- Li3BaMnN3 (space group R-3), neutral N vacancy, N-rich: r2SCAN formation energy E$_{f}$ 2.25 eV
- orthorhombic Y$_{3}$Ni$_{6}$Si$_{5}$ (space group Immm), neutral Ni vacancy ($\mathrm{V_{Ni}}$), in the nickel-rich limit: r2SCAN formation energy E$_{f}$ 1.13 eV
- monoclinic SrLaNiRuO$_{6}$ (space group Pc), neutral O vacancy ($\mathrm{V_{O}}$), in the oxygen-rich limit: r2SCAN formation energy E$_{f}$ 3.90 eV
- ErHf3N4 (space group Pm-3m), neutral N vacancy, N-rich: r2SCAN formation energy E$_{f}$ 3.39 eV
- tetragonal KLiZnTe$_{2}$ (space group I$\bar{4}$m2), neutral Zn vacancy ($\mathrm{V_{Zn}}$), in the zinc-rich limit: r2SCAN formation energy E$_{f}$ 2.48 eV
- In2SeS2 (space group Cc), neutral S vacancy, S-rich: r2SCAN formation energy E$_{f}$ 1.67 eV
- tetragonal Cd$_{5}$TeSe$_{4}$ (space group I$\bar{4}$), neutral Se vacancy ($\mathrm{V_{Se}}$), in the selenium-rich limit: r2SCAN+rVV10 formation energy E$_{f}$ 2.90 eV
- MnRh3 (space group Pm-3m), neutral Rh vacancy, Rh-rich: r2SCAN+rVV10 formation energy E$_{f}$ 1.98 eV
- fergusonite yttrium tantalate (space group C2/c), neutral O vacancy ($\mathrm{V_{O}}$), in the oxygen-rich limit: r2SCAN formation energy E$_{f}$ 6.38 eV
- Er2Rh2Th2HfO12 (space group C2/m), neutral O vacancy, O-rich: r2SCAN formation energy E$_{f}$ 3.38 eV
- monoclinic Cu$_{2}$CdGeSe$_{3}$S (space group Cm), neutral Cu vacancy ($\mathrm{V_{Cu}}$), in the copper-rich limit: r2SCAN formation energy E$_{f}$ 0.32 eV
- tetragonal Sr$_{4}$Mo$_{3}$O$_{10}$ (space group I4/mmm), neutral O vacancy ($\mathrm{V_{O}}$), in the oxygen-rich limit: r2SCAN formation energy E$_{f}$ 5.57 eV
- monoclinic Rb$_{2}$Pb$_{2}$Se$_{3}$ (space group C2/c), neutral Se vacancy ($\mathrm{V_{Se}}$), in the selenium-rich limit: r2SCAN+rVV10 formation energy E$_{f}$ 2.59 eV
- cubic ZnCoAl$_{4}$O$_{8}$ (space group F$\bar{4}$3m), neutral O vacancy ($\mathrm{V_{O}}$), in the oxygen-rich limit: r2SCAN+U formation energy E$_{f}$ 6.43 eV
- iseite (Mn$_{2}$Mo$_{3}$O$_{8}$), neutral Mo vacancy ($\mathrm{V_{Mo}}$), in the molybdenum-rich limit: r2SCAN formation energy E$_{f}$ 3.53 eV
- triclinic Mo$_{2}$AlGe$_{3}$ (space group P1), neutral Mo vacancy ($\mathrm{V_{Mo}}$), in the molybdenum-rich limit: r2SCAN formation energy E$_{f}$ 1.98 eV